1. B8 BeTe, under an applied pressure of 20 GPa: HSE03 theoretical band gap 0.00 eV; vs expt.: BeTe (zinc blende, F-43m) at ambient pressure: band gap = 2.8 eV (300 K, indirect, optical reflection)
2. Sc2OS2 (P4/nmm), under biaxial strain of +3.6% in the (001) plane: PBEsol volume 17.6 Å³/atom
3. Rh2CuAl (P2/m): PBEsol (remark: doubtful) mean Fermi velocity 4.153 10⁵ m/s
4. Mg2Ni (Fm-3m): PBEsol lowest optical phonon at the zone centre (negative if imaginary) 214.2 cm⁻¹
5. Ti4O5 (I4/m), +2% biaxial strain in the (100) plane: MS-B86bl volume 10.5 Å³/atom
6. CaC4O4 (I4_1/amd), ε_[100] = -0.8%, uniaxial: r²SCAN (remark: doubtful) hole mass (harmonic mean over directions) 3.077 m_e
7. Au2Ge (Fm-3m), lattice parameters set to Au2Si values: HSE06 density of states within about 0.2 eV of the Fermi level 0.307 states/eV per atom, mean Fermi velocity 13.50 10⁵ m/s
8. Ta5Rh (Cmmm), ε_[100] = +2%, uniaxial: HSE03 theoretical band gap 0.00 eV
9. Na3ClBr2 (P-3m1): SCAN energy of formation -1.96 eV/atom
10. Co3Ge (Fm-3m): r2SCAN+rVV10 net moment 1.09 μB/atom
11. Ga4AlAs3Sb2 (Imm2), under biaxial strain of +1.5% in the (100) plane: HSE06 theoretical smallest direct gap 0.745 eV, energy relative to the unstrained cell 4.878 meV/atom, mean in-plane stress, positive in tension 2.098 GPa
12. C3H9ClGe (P2_1/m): HSE06+BSE binding energy of the lowest direct exciton 1.930 eV, energy of the lowest bright exciton 4.896 eV, refractive index at 589 nm with excitons 1.725
13. CaZnSiGeN4 (I-4), under biaxial strain of +2% in the (001) plane: HSE06 lattice constant a 4.960 Å, lattice constant c 7.747 Å, density 4.569 g/cm³, mean distance to the nearest neighbour 1.895 Å, shortest distance from Zn to its first shell of neighbours 2.179 Å, longest distance from Zn to its first shell of neighbours 2.179 Å
14. Na2PdSe2 (Cmc2_1): rev-vdW-DF2 (remark: doubtful: it includes the strain energy of another functional's geometry) energy of formation -0.80 eV/atom
15. Ti3Co13 (P-6m2), under an applied pressure of 16 GPa: r²SCAN (remark: doubtful) net moment 1.00 μB/atom
16. Y2Sn3 (Cmcm): PET-OMat-S (machine-learned potential) (remark: without LO-TO splitting) top optical phonon 185 cm-1